Calculated properties

[transition-state theory on RPBE//r²SCAN+rVV10] α-cristobalite SiO2(101) with 4.9 single silanols per nm², reaction O-Hf(MeCp)2(OMe)* → O-HfH(MeCp)2* + H2C=O (β-hydride elimination; following O-H* + Hf(MeCp)2Me(OMe) → O-Hf(MeCp)2(OMe)* + CH4; the grafted Hf is bonded to one O of the surface), 1.63 nm² cell (remark: not checked against measurements; a lower path may exist): log10 of the rate constant in s⁻¹ at 100 °C = -18.2, log10 of the rate constant in s⁻¹ at 200 °C = -11.6, log10 of the rate constant in s⁻¹ at 300 °C = -7.3, log10 of the rate constant in s⁻¹ at 400 °C = -4.3
[transition-state theory on HSE06-D3(BJ)//r²SCAN+rVV10] otherwise H-covered Si(001)-2×1, reaction Si2H6(g) → Si2H5* + H* (dissociative adsorption) at the two atoms of one dimer (bare Ge and bare Ge), 2.36 nm² cell (remark: r2SCAN+rVV10 missed its lab check on barriers): log10(k/s⁻¹) from the adsorbed state at 800 °C = 10.1, log10(k/s⁻¹) from the adsorbed state at 1000 °C = 10.4
[transition-state theory on r²SCAN+rVV10] Si(111) saturated with one H on every outermost Si atom, reaction Si-H* + Hf(NEtMe)4 → Si-Hf(NEtMe)3* + HNEtMe (ligand exchange on a hydrogen-ended surface), 1.15 nm² cell (remark: not checked against measurements; crowded by its periodic images; the products lie above the transition state): log10(k/s⁻¹) from the adsorbed state at 100 °C = 4.6, log10(k/s⁻¹) from the adsorbed state at 200 °C = 6.3, log10(k/s⁻¹) from the adsorbed state at 300 °C = 7.5, log10(k/s⁻¹) from the adsorbed state at 400 °C = 8.3